{"compound": "tetragonal ScOBiS2", "space_group": "P4/nmm, No. 129", "method": "r2SCAN+D3(BJ)", "harmonic mean of the directional hole effective masses [m_0]": 0.168}
{"compound": "CdSnO2", "space_group": "P4mm", "method": "r2SCAN+rVV10", "harmonic mean of the directional hole effective masses [m_0]": 0.732}
{"compound": "MgSc2GeO6", "space_group": "P21/c", "system": "at 5 GPa", "method": "r²SCAN", "harmonic mean of the directional hole effective masses [m_0]": 1.266}
{"compound": "tetragonal ordered SnHf0.5Ti0.5O3", "space_group": "I4mm, No. 107", "method": "RPBE", "harmonic mean of the directional hole effective masses [m_0]": 0.481}
{"compound": "tetragonal ordered GaP0.25As0.75", "space_group": "I-42m, No. 121", "system": "-4.5% (001) biaxial strain", "method": "GGA-PBE", "harmonic mean of the directional hole effective masses [m_0]": 0.104, "strain energy E_s [meV per atom]": 36.95, "average of the two in-plane principal stresses (tension taken as positive) [GPa]": -5.974}
{"compound": "Hf3ZrO8", "space_group": "P-4m2", "system": "+1.2% biaxial strain in the (001) plane", "method": "GGA-PBE", "remark": "doubtful", "harmonic mean of the directional hole effective masses [m_0]": 1.488}
{"compound": "3C-SiC", "system": "uniaxial [110] strain of +3%, laterally clamped", "measured": "unstrained SiC (3C, F-43m): hole mass = 0.45 m_e", "method": "GGA-PBEsol", "harmonic mean of the directional hole effective masses [m_0]": 0.488, "strain energy E_s [meV per atom]": 13.86, "axial stress under uniaxial loading (tensile positive) [GPa]": 13.98}
{"compound": "Pb2HfTiO6", "space_group": "P4mm", "method": "PBE+U", "harmonic mean of the directional hole effective masses [m_0]": 0.575, "energy per atom referenced to the Imm2 structure [meV per atom]": -7.25}
{"compound": "Ge2PBr", "system": "sheet, +2% biaxial strain in its plane", "method": "r²SCAN", "harmonic mean of the directional hole effective masses [m_0]": 0.287}
{"compound": "tetragonal ordered Sr0.5Ca0.5ZrO3", "space_group": "P4/mmm, No. 123", "method": "GGA-PBEsol", "remark": "doubtful", "harmonic mean of the directional hole effective masses [m_0]": 1.261}
{"compound": "monoclinic GaAl2AsSb2", "space_group": "Cm, No. 8", "method": "r2SCAN+SOC", "harmonic mean of the directional hole effective masses [m_0]": 0.162}
{"compound": "AgNbCl6", "system": "sheet, on the lattice of NaNbCl6", "method": "r²SCAN", "remark": "doubtful", "harmonic mean of the directional hole effective masses [m_0]": 2.655}
{"compound": "orthorhombic strontium titanium oxide (SrTiO3)", "space_group": "Imma, No. 74", "system": "-1.6% (001) biaxial strain", "method": "r2SCAN+rVV10", "remark": "doubtful", "harmonic mean of the directional hole effective masses [m_0]": 1.475}
{"compound": "h-BN", "space_group": "P63/mmc", "system": "+1.8% shear strain between [1-100] and [11-20]", "method": "MS2", "remark": "doubtful", "harmonic mean of the directional hole effective masses [m_0]": 0.999}
{"compound": "tetragonal magnesium tin oxide (MgSnO2)", "space_group": "P4mm, No. 99", "method": "DFT-LDA", "harmonic mean of the directional hole effective masses [m_0]": 1.608}
{"compound": "rhombohedral Rb2SBr3I3", "space_group": "R3m, No. 160", "system": "+3% [0001]/[1-100] shear strain", "method": "GLLB-SC", "remark": "doubtful", "harmonic mean of the directional hole effective masses [m_0]": 0.913}
{"compound": "cubic ordered Zn2Sn0.5Si0.5O4", "space_group": "F-43m, No. 216", "system": "+3.6% [110]/[001] shear strain", "method": "r²SCAN", "remark": "doubtful", "harmonic mean of the directional hole effective masses [m_0]": 2.369}
{"compound": "rhombohedral potassium lanthanum oxide (KLaO2)", "space_group": "R-3m, No. 166", "system": "+3.6% equibiaxial strain in (10-10), other strain components zero", "method": "DFT-LDA", "remark": "doubtful", "harmonic mean of the directional hole effective masses [m_0]": 1.855}
{"compound": "monoclinic ordered Ge0.25Si0.75O2", "space_group": "C2, No. 5", "method": "r2SCAN+rVV10", "harmonic mean of the directional hole effective masses [m_0]": 2.422}
{"compound": "Pb2ZrSnO6", "space_group": "Amm2", "system": "-3% biaxial strain in the (100) plane, other dimensions held", "method": "DFT-LDA", "remark": "doubtful", "harmonic mean of the directional hole effective masses [m_0]": 0.606}
{"compound": "cubic cesium thallium chloride (CsTlCl3)", "space_group": "Fm-3m, No. 225", "method": "rSCAN", "harmonic mean of the directional hole effective masses [m_0]": 0.616}
{"compound": "monoclinic hafnium tin platinum sulfide (HfSnPt2S8)", "space_group": "C2/m, No. 12", "method": "GGA-PBE", "remark": "doubtful", "harmonic mean of the directional hole effective masses [m_0]": 0.926}
{"compound": "trigonal yttrium indium aluminum nitride (YInAlN3)", "space_group": "P3m1, No. 156", "method": "GGA-PBEsol", "harmonic mean of the directional hole effective masses [m_0]": 0.711, "polycrystalline shear modulus in the Voigt-Reuss-Hill approximation [GPa]": 93.95, "E_Hill [GPa]": 242.2, "elastic stiffness constant C11 [GPa]": 330.3, "elastic stiffness constant C12 [GPa]": 142.0}
{"compound": "Cd2SSe", "space_group": "P-4m2", "system": "-3.6% biaxial strain in the (001) plane", "method": "GGA-PBE", "harmonic mean of the directional hole effective masses [m_0]": 0.196, "strain energy E_s [meV per atom]": 11.25, "average of the two in-plane principal stresses (tension taken as positive) [GPa]": -1.793}
{"compound": "AlNbO4", "space_group": "Cmmm", "system": "+1% biaxial strain in the (001) plane", "method": "GGA-PBE", "harmonic mean of the directional hole effective masses [m_0]": 1.769, "strain energy E_s [meV per atom]": 2.287, "average of the two in-plane principal stresses (tension taken as positive) [GPa]": 3.770}
{"compound": "InGa3P4", "space_group": "R3m", "system": "+0.8% biaxial strain in the (11-20) plane", "method": "r2SCAN+rVV10", "harmonic mean of the directional hole effective masses [m_0]": 0.260}
{"compound": "rhombohedral lithium bismuth oxide (LiBiO3)", "space_group": "R-3, No. 148", "method": "r²SCAN", "harmonic mean of the directional hole effective masses [m_0]": 3.190}
{"compound": "Ba2ZrPbO6", "space_group": "I4/m", "system": "+1.6% biaxial strain in the (001) plane", "method": "r²SCAN", "remark": "doubtful", "harmonic mean of the directional hole effective masses [m_0]": 1.469}
{"compound": "monoclinic ordered Sn0.5GeSi1.5N4", "space_group": "C2, No. 5", "system": "+1% (001) biaxial strain", "method": "WC", "remark": "doubtful", "harmonic mean of the directional hole effective masses [m_0]": 1.348}
{"compound": "monoclinic potassium tantalum niobium oxide (K3TaNb2O9)", "space_group": "Cm, No. 8", "system": "+3% (001) biaxial strain", "method": "r²SCAN", "remark": "doubtful", "harmonic mean of the directional hole effective masses [m_0]": 1.645}
{"compound": "orthorhombic barium titanium oxide (BaTiO3)", "space_group": "C2221, No. 20", "system": "+2.4% equibiaxial strain in (001), other strain components zero", "method": "GGA-PBEsol", "harmonic mean of the directional hole effective masses [m_0]": 1.766, "average of the two in-plane principal stresses (tension taken as positive) [GPa]": 6.440}
{"compound": "trigonal CuBiSbCl", "space_group": "P3m1, No. 156", "system": "0.5 GPa", "method": "DFT-LDA", "remark": "doubtful", "harmonic mean of the directional hole effective masses [m_0]": 0.191}